Simulation summary

We ran harmonic transition-state theory on rev-vdW-DF2 on dissociation of adsorbed Si<sub>2</sub>Cl<sub>6</sub> into 2 SiCl<sub>3</sub>* on Si-terminated NbSi<sub>2</sub>(10-12) precovered with 3.3 N(CH<sub>3</sub>)<sub>2</sub> nm⁻² (surface cell area 1.53 nm²) (remark: this method missed its lab check on clean surfaces' barriers; the surface itself rearranges; the layer rearranges into a higher form than its reference, and a lower one may exist; the search may have missed a lower arrangement of the layer; a lower path, on which other bonds change too, may exist; only an estimate, as no saddle converged; may be too fast, as any rise to the separated fragments isn't counted) and found that its log₁₀ of the reaction probability per gas-surface collision at 300 °C, without blocking by the layer is -17.7.